Computed values

With HSEsol, we obtain for selenium replacing phosphorus (next to 3 Nb and 3 Ti) in TiNb3C2P2 (P3m1) (substituted fraction x = 1/8) a DOS within ~0.4 eV of E_F of 0.241 states/eV per atom.